DFT results

We ran rVV10 on monoclinic PoTeSe₄ (space group P2/m, monoclinic) (+5.4% shear strain between [100] and [010]) and found that its lowest optical phonon frequency at Γ (imaginary shown as negative) is 15.14 cm^-1.
When ZrSe (space group P-6m2) (on the lattice of ZrTe) is calculated with r²SCAN, the lowest optical phonon frequency at Γ (imaginary shown as negative) is 124.1 cm^-1.
When orthorhombic B₂NP (space group Pmn2₁, orthorhombic) is calculated with LDA, the lowest optical phonon frequency at Γ (imaginary shown as negative) is 211.8 cm^-1.
When trigonal CaPd₂AgZn₂ (space group P3̄m1, trigonal) is calculated with PBEsol, the lowest optical phonon frequency at Γ (imaginary shown as negative) is 65.44 cm^-1.